Task: estimate the GGA-PBEsol result for Ta occupying an interfacial Ti site in the coherent C54 TiSi2(001)/O-terminated α-quartz SiO2(0001) heterostructure (area per solute 0.59 nm², commensurate at 1:1 surface cells, twist angle of 0.1°, in-plane strains of -2.9% and -3.4% in SiO2, lattice axes labelled a < b < c) (remark: the same calculation in r2SCAN missed its lab check; an idealized interface, with no sites tried inside the SiO2; the conductor would break within itself first; the fracture surfaces are metastable; the bare oxygen-rich face may have a lower form).
Answer: Rice-Wang change in the work of separation per solute atom (negative if embrittling) (solute on the TiSi2 fracture surface) -0.03 eV

Q: What does rev-vdW-DF2 give for P at the Rh(111)/bilayer graphene coincidence interface (solute coverage of one atom per 0.81 nm², surface unit cells matched 13:16, relative rotation 13.9°, -1.6% and -1.6% strain on graphene) (remark: the same calculation in r2SCAN missed its lab check; an idealized interface, with no sites tried inside the graphene)?
A: The Rice-Wang change in the work of separation per solute atom (negative if embrittling) (solute on the graphene fracture surface) is 4.96 eV.